Calculated properties

According to r2SCAN, (100) cleavage through a layer of substitutional Mo on Cu sites in copper (Cu) (Fm3̄m) (molybdenum sheet concentration 3.92/nm², equivalent to 1 in every 4 primitive planar cells, neutral supercell, split at an interlayer distance of 1.79 Å) (remark: this method missed its lab check) has a change in relaxed cleavage energy per molybdenum atom (energy of segregation from the crystal to the cleaved surface, negative means embrittlement) of 0.31 eV and a relaxed (W_sep − W_sep,pure)/W_sep,pure of 5.6 %.